Calculated properties

Nb<sub>2</sub>Ru<sub>3</sub>Ge<sub>2</sub> [R3m] by r2SCAN with spin–orbit coupling => r2SCAN E<sub>g</sub> w/ SOC 0.25 eV
CsAs [P-62m] by r2SCAN+rVV10 => energy above the hull (EAH) 24 meV/atom, E<sub>coh</sub> 2.52 eV/atom, crystal density 4.65 g/cm³